DFT results

## amorphous Al$_2$O$_3$ on an amorphous InGaZn$_4$O$_7$ substrate, Ga atom (bonded to 5 O at 1.88 to 2.12 Å; 5.9 Å into the amorphous InGaZn4O7 from the interface) in a stack
PBEsol ΔSCF on HSE06 geometries results
remark: atoms' shifts narrowly missed their lab check; one small model of the interface
core-level shift (CLS) of Ga 2p from its mean binding energy at interior sites of the amorphous InGaZn$_4$O$_7$: 0.35 eV
ΔE$_B$(Ga 2p, initial state) relative to the amorphous InGaZn$_4$O$_7$ interior mean: 0.38 eV
final-state (relaxation) component of the Ga 2p chemical shift referenced to the mean peak position inside the amorphous InGaZn$_4$O$_7$: -0.03 eV

## diamond cubic elemental silicon, Cl at an interstitial site, q = +1
HSE06 (partly with r2SCAN force constants) + T-matrix results
remark: not checked against measurements; from a small supercell, whose images affect the defect strongly; rough, as an atom is too loosely held to be harmonic
phonon-scattering resonance frequency f$_{res}$: 1.4 THz

## CHCHCHCO* + O* -> CCHCHCO* + OH* on Ru (0001)
rev-vdW-DF2 results
C–H distance in the transition state, breaking bond: 1.48 Å
H···O distance in the TS geometry (bond making): 1.30 Å
ν$_{imag}$ of the transition state (magnitude, slab frozen): 1622 cm-1
transition-state net Bader charge of the adsorbate: -1.67 e
zero-point energy correction to the forward activation energy: -0.13 eV

## hexagonal vanadium(III) nitride (space group P$\bar{6}$m2, no. 187), vacancy-mediated Ru diffusion, at a N lattice site with a paired N vacancy, rich limits bounded by the pure elements or by spontaneously forming vacancies, no competing compounds included
DFT (r2SCAN) results
remark: this method missed its lab check; an upper bound; a lower path may be missing; diffusion in real samples may be far faster
E$_a$ for diffusion, equilibrium c$_v$, V-rich: 3.36 eV
E$_a$ for diffusion, equilibrium c$_v$, N-rich: 6.07 eV

## amorphous SiO2 with 4.1 OH per nm², band of the O-H stretch of OH bonded to Si (2 modes per cell) at the reacting site before the step O-H* + SiH3(NiPr2) → O-SiH3* + HNiPr2, 1.5 nm² cell
rev-vdW-DF2 results
remark: such values missed their lab check in r2SCAN+rVV10; one small patch, and a learned potential made the glass
harmonic vibrational frequency (intensity-weighted average): 3717 cm-1

## fluorinated α-Al$_2$O$_3$(0001), with 15.3 bridging F per nm², after replacing 2.9 O per nm² by 2 F each, removal of one surface atom as AlF3(g), periodic surface cell, 1.37 nm² in area
RPBE//r2SCAN+rVV10 results
remark: not checked against measurements; a rebuilt layer, which a real surface needn't reach; an upper bound
removal energy of the most easily removed site found, with surface species providing any ligands: 1.44 eV

## gas-phase ion-pair formation e⁻ + mmp → Me2CO⁺ + CH2OMe⁻ (rearranged) + e⁻, parent molecule: 1-methoxy-2-methyl-2-propoxyl radical
PBE0-D3(BJ)//ωB97X-D3(BJ) results
remark: not checked against measurements
thermodynamic threshold energy at 0 K: 7.75 eV

## gallium zinc oxide (amorphous, 1 Ga per 1 Zn), nearest metal to an H on metal at interstitial H (charge -1)
LAK on r2SCAN geometries results
remark: such values missed their lab check; a learned potential made the glass; some sites include a lasting rearrangement of the glass; most sites probably have a lower form
site-averaged magnitude of the ⁶⁷Zn NMR quadrupolar coupling C_Q (6 such Zn sites): 26.5 MHz
minimum magnitude of the ⁶⁷Zn quadrupolar coupling constant C_Q over 6 sites where that atom is Zn: 19.3 MHz
maximum magnitude of the ⁶⁷Zn quadrupolar coupling constant C_Q over 6 sites where that atom is Zn: 34.2 MHz
1σ dispersion in the magnitude of C_Q (e²qQ/h) for ⁶⁷Zn over 6 zinc sites: 5.1 MHz

## SiH$_3$Cl/hydroxylated m-HfO$_2$($\bar{1}$11), OH density 2.3 nm⁻² terminal and 2.3 nm⁻² bridging, adsorbed as the whole molecule, 0.76 per square nanometre
r2SCAN+rVV10 results
remark: partly dissociated, with a bond stretched by over 18%; at best metastable, as a reacted form is lower in r2SCAN+rVV10
d$_{min}$(Cl_ads-Hf_surf): 2.55 Å
d$_{min}$(H_ads-Hf_surf): 2.15 Å
d$_{min}$(Si_ads-O_surf): 1.69 Å
largest adsorption-induced change in Si-Cl bond length: 0.543 Å
largest adsorption-induced change in Si-H bond length: 0.072 Å

## low-density amorphous InGaZnO$_4$ (5.53 g/cm³), 11 O atoms (those within 4 Å of the defect) at an O vacancy (charge +2; the missing O was bonded to 2 In, 1 Ga and 1 Zn; nearest metals Ga at 2.2 Å, In at 2.3 Å, In at 2.6 Å, Zn at 3.7 Å and Zn at 3.7 Å)
DFT (r2SCAN) results
remark: not checked against measurements; a learned potential made the glass; includes a lasting rearrangement of the glass; without the cell's charged background, about 0.2 eV higher per unit of positive charge
average O 1s XPS binding-energy shift (initial-state approximation, referenced to the same atoms without the defect): 0.15 eV

## splitting of surface-bound MoO(NH$_3$)(OH) into surface-bound MoO$_2$(NH$_3$) and one hydrogen adatom on the (001) face of beta-Mo$_2$N terminated by molybdenum and nitrogen
harmonic transition-state theory on rev-vdW-DF2 results
remark: this method missed its lab check on barriers
log10 of the rate constant of the forward reaction in s⁻¹ at 200 °C: 6.5
log10 of the rate constant of the forward reaction in s⁻¹ at 300 °C: 7.6
log10 of the rate constant of the forward reaction in s⁻¹ at 400 °C: 8.4
lg(k$_{rev}$/s⁻¹) at 300 °C, site-normalised, unit coverages: 0.9

## one adsorbed Cu atom at a B-type step (triangular microfacet) of Cu(111) with an alternating Cu–Al step edge
transition-state theory on r2SCAN+rVV10 results
remark: this method missed its lab check on barriers; the added element's arrangement is assumed; the prefactor is assumed, and may be tenfold off; only a scale, as the barrier is under 3 kT
k$_{ex}$,down per path (T = 250 °C): 2.1e+11 s⁻¹
k$_{ex}$,down per path (T = 400 °C): 3.5e+11 s⁻¹